DFT results

orthorhombic ThPo2Te3 (space group No. 63); r2SCAN+D4; crystal density: 7.00 g/cc; E_compound − E_competing phases: 97 meV/atom; electronic density of states at the Fermi level N(E_F): 0.01 per eV per atom
rhombohedral KCdBr3 (space group No. 148); r²SCAN; crystal density: 3.84 g/cc; E_compound − E_competing phases: 35 meV/atom; E_coh: 2.60 eV per atom
monoclinic CsRbAgIn3Te6 (space group No. 15); r²SCAN; crystal density: 4.94 g/cc; E_compound − E_competing phases: 1 meV/atom; E_coh: 2.83 eV per atom
hexagonal YCu2Zn (space group No. 194); r²SCAN; crystal density: 6.87 g/cc; E_compound − E_competing phases: 19 meV/atom; E_coh: 3.62 eV per atom; electronic density of states at the Fermi level N(E_F): 0.69 per eV per atom